DFT results

We ran r²SCAN on Al3GaPNAs2 [#8] and found that its mean atomic volume is 18.5 Å³ per atom.
When Ga4B2N4AsP [Cm] is calculated with r²SCAN, the mean atomic volume is 11.9 Å³ per atom.
We ran PET-OMat-S (machine-learned potential) on KNa2As [Immm] and found that its mean atomic volume is 25.8 Å³ per atom.
We ran SevenNet-l3i5 (machine-learned potential) on MgIr3V2 [#123] and found that its mean atomic volume is 14.6 Å³ per atom.
We ran r²SCAN on Pt2Fe7 [P-31m] (remark: doubtful: the cells may be in different spin or electronic states, so their differences needn't come from the stated change) and found that its mean atomic volume is 13.1 Å³ per atom.
When Al4AsSb3 [#25] is calculated with HSE, the mean atomic volume is 27.6 Å³ per atom.
When Mo2C [#164] is calculated with HSE, the mean atomic volume is 12.3 Å³ per atom.
When Ti2CuPb [P4/mmm] is calculated with AM05, the mean atomic volume is 16.7 Å³ per atom.
We ran MACE-MPA-0 (machine-learned potential) on CaRb2Cl2I2 [#139] (under an applied pressure of 6 GPa) and found that its mean atomic volume is 31.5 Å³ per atom.
We ran HSE on AlNi2Cu3 [P6/mmm] and found that its mean atomic volume is 12.8 Å³ per atom.
When Sn2SSe [#141] is calculated with optB88-vdW, the mean atomic volume is 27.5 Å³ per atom.
We ran PET-MAD-S 1.6 (machine-learned potential) on WVTaSi6 [#42] and found that its mean atomic volume is 13.4 Å³ per atom.